Computed values

- W₆Ge in No. 123: r²SCAN average volume per atom 15.7 Å^3/atom
- WAsO₄ in No. 4: r²SCAN+rVV10 density ρ 6.25 g/cc, energy relative to the most stable decomposition products 34 meV/atom, cohesive energy E_c 5.69 eV/atom, electronic density of states at the Fermi level N(E_F) 0.05 per eV per atom